Simulation summary

## Ca3CuIrO6 (C2/c, #15)
r2SCAN results
separation of the two highest valence bands in the VBM spin channel: 0.12 eV